Calculated properties

VASP (PBEsol, Makov-Payne) run on isolated Si impurity in polar HfO2 at Δμ(O) = −2 eV (remark: Fermi level 2 eV below the conduction edge) finished: formation energy = 1.99 eV